DFT results

## second intermediate in the aqueous cleavage of the B-O bond of B(OH)2-OPO(OH)2 (a cluster model of borophosphosilicate glass) by H3PO4, 3 further explicit waters, etchant at 1 mol/L, associative path; at this point: adduct
B3LYP-D4/C-PCM results
B-O distance (bond to the leaving group): 1.517 Å